First-principles data

DFT-PBEsol run on interfacial diffusion of F at the Rh(111)/α-Al2O3(0001) coincidence interface with Al termination, 3:1 coincidence cell, rotation angle 30°, Al2O3 strained by -2.2% and -2.2% (remark: the same calculation in r2SCAN missed its lab check; an idealized interface; some host atoms leave their sites in the lowest form; the cell's two interfaces act on each other across the thin layer) finished: energy of the F interstitial relative to the lowest-energy F configuration there = 1.70 eV